harmonic transition-state theory on rev-vdW-DF2 run on splitting of Co(CO)(NO)* into co-products Co(CO)* and NO* on the (0001) face of cobalt (remark: this method missed its lab check on barriers; a ligand is bound by another atom than usual) finished: lg(k_fwd/s⁻¹) at 200 °C = 9.1, lg(k_fwd/s⁻¹) at 300 °C = 9.8, lg(k_fwd/s⁻¹) at 400 °C = 10.4
harmonic transition-state theory on r2SCAN+rVV10//rev-vdW-DF2 run on reaction Ru(chd)(CO)3* → Ru(chd)(CO)2* + CO* on Ru(0001), chd: 1,3-cyclohexadiene (remark: the same calculation in rev-vdW-DF2 missed its lab check on barriers) finished: lg(k_fwd/s⁻¹) at 200 °C = 10.7, lg(k_fwd/s⁻¹) at 300 °C = 11.2, lg(k_fwd/s⁻¹) at 400 °C = 11.5, log10(k_rev/s⁻¹) at 300 °C, per site at unit coverages = 5.3, log10 of the probability of reaction per surface impingement from the gas at 300 °C = 0.0
harmonic transition-state theory on rev-vdW-DF2 run on *BHF → *BF + *H over Mo(110) (remark: this method missed its lab check on barriers) finished: lg(k_fwd/s⁻¹) at 200 °C = 12.6, lg(k_fwd/s⁻¹) at 300 °C = 12.6, lg(k_fwd/s⁻¹) at 400 °C = 12.6, log10(k_rev/s⁻¹) at 300 °C, per site at unit coverages = 10.2
harmonic transition-state theory on optB88-vdW//rev-vdW-DF2 run on C2* → 2 C* on the Co/Si-terminated CoSi₂(110) surface (remark: the same calculation in rev-vdW-DF2 missed its lab check on barriers; the surface itself rearranges) finished: lg(k_fwd/s⁻¹) at 200 °C = -3.1, lg(k_fwd/s⁻¹) at 300 °C = -0.3, lg(k_fwd/s⁻¹) at 400 °C = 1.7, log10(k_rev/s⁻¹) at 300 °C, per site at unit coverages = 5.7